DFT results

r²SCAN+rVV10 predicts that a selenium vacancy with an added fluorine atom near the interface of amorphous Al$_{2}$O$_{3}$ on monolayer WSe$_{2}$ (1.6 Å into the monolayer WSe2 from interface 1) (remark: one site in one model; includes a wider rearrangement of the stack; not checked against measurements) has a binding energy (positive if bound) relative to interstitial F 0.1 Å into the amorphous Al2O3 (Fermi level at the VBM of monolayer WSe2) of 1.16 eV and a binding energy (positive if bound) relative to interstitial F 0.1 Å into the amorphous Al2O3 (Fermi level at mid-gap of monolayer WSe2) of 0.92 eV.